Calculated properties

We ran HSE06 on Sc2GaSi2 [P4/mbm] and found that its mean atomic volume is 17.3 Å³ per atom.